Calculated properties

Crystal	Space group	System	Method	Result
GaSb3Se3Te3	Pm	on the lattice of InSb3Se3Te3	HSE06	computed smallest direct gap 1.032 eV
tetragonal magnesium indium tin arsenide MgIn2SnAs4	I-42m	+0.5% biaxial strain in the (001) plane	r2SCAN	energy relative to the unstrained cell 0.316 meV/atom; mean in-plane stress, positive in tension 0.358 GPa
orthorhombic Hf2Ti2N4SO	Amm2	-	SCAN+rVV10	energy of formation -1.98 eV/atom
tetragonal Al2AsBi	I-42d	-	PET-OMAD-S (machine-learned potential)	volume 27.0 Å³/atom